DFT results

MoIr₂Cu (space group P4/mmm) by PET-OMat-S (machine-learned potential) → bulk modulus 239 GPa
HfNbZnC (space group P-3m1) by SevenNet-l3i5 (machine-learned potential) → bulk modulus 153 GPa
YAu₅ (space group P-62m) by HSE → bulk modulus 117 GPa
PoTe₃Se₈ (space group C2) by PET-MAD-S 1.6+D3(BJ) (machine-learned potential) → bulk modulus 18 GPa
K2BaSrSb2 (space group P-4m2) by SevenNet-l3i5 (machine-learned potential) → bulk modulus 18 GPa
Nb₄TaC₂N₃ (space group P-6m2) by MACE-MPA-0 (machine-learned potential) → bulk modulus 342 GPa
MgCu₂SiSe₄ (space group I-42m) by PBEsol+D3(BJ)-ATM → bulk modulus 74 GPa
Ti₆N₂O (space group P-31m) by SevenNet-0 (machine-learned potential) → bulk modulus 144 GPa
Fe₂RuGa₃ (space group P4/mmm) by SevenNet-l3i5 (machine-learned potential) → bulk modulus 159 GPa
CoC₂N₂S₂ (space group P-1) by r2SCAN+rVV10 → bulk modulus 30 GPa
SrHfV₂O₈ (space group P-3m1) by PET-MAD-S 1.6 (machine-learned potential) → bulk modulus 74 GPa
CaLa₂Cu (space group P4mm) by PET-MAD-S 1.6 (machine-learned potential) → bulk modulus 29 GPa